Compound	Symmetry	Functional	Result
TlY$_2$CuSe$_4$	Cmcm	HSE06 with independent particles	electronic dielectric constant ε$_∞$ (HSE06, IPA) 7.07; optical absorption coefficient at 248 nm (HSE06 bands) 90.34 per μm
K$_5$CoO$_2$Se	P4/mmm	HSE06 with independent particles	electronic dielectric constant ε$_∞$ (HSE06, IPA) 3.26; optical absorption coefficient at 193 nm (HSE06 bands) 53.67 per μm
MgIn$_2$N$_2$	R-3m	HSE06 with independent particles	electronic dielectric constant ε$_∞$ (HSE06, IPA) 7.74; optical absorption coefficient at 248 nm (HSE06 bands) 94.11 per μm
Ag2CdSiTe3S	Cm	HSE06 with independent particles	electronic dielectric constant ε$_∞$ (HSE06, IPA) 7.34; optical absorption coefficient at 248 nm (HSE06 bands) 88.67 per μm